{"formula": "ReTi2Zn", "sg": "P4/mmm, No. 123", "xc": "r²SCAN", "mean interband ε2 from 800 to 2500 nm": 23}
{"formula": "Cu2Si4TaTi", "sg": "P4mm, No. 99", "xc": "r²SCAN", "mean interband ε2 from 800 to 2500 nm": 26}
{"formula": "ordered Hf0.5Zr0.5Ni3", "sg": "P63/mmc, No. 194", "xc": "r²SCAN", "mean interband ε2 from 800 to 2500 nm": 23}
{"formula": "CaGe2LaPt", "sg": "C2/m, No. 12", "xc": "r²SCAN", "mean interband ε2 from 800 to 2500 nm": 21}